DFT results

We ran r2SCAN meta-GGA on Sr4PCl5 in Immm, orthorhombic and found that its volume is 30 Å³ per atom.